DFT results

r2SCAN meta-GGA predicts that ZnHg₂PbTe₄ [R3m, #160] (fixed CdHg₂ZnTe₄ cell) has an average nearest-neighbor distance of 2.742 Å and a mean distance between the lead site and the 4 closest atoms of 3.051 Å.

r2SCAN meta-GGA predicts that Pb8SSe6Te [Cmmm] has a frequency of the lowest Γ-point optical mode (negative values denote imaginary frequencies) of 21.01 1/cm.

MACE-MPA-0 (machine-learned potential) predicts that VSe [P63/mmc] (-2.4% biaxial strain in the (0001) plane, other dimensions held) (remark: not the ground state) has a strain energy of 11.59 meV/atom and an average in-plane stress (σxx + σyy)/2 (tensile > 0) of -4.490 GPa.

optB88-vdW gives MgLi₂GeSe₃S [P1, #1] a volume of 24.2 Å³/atom.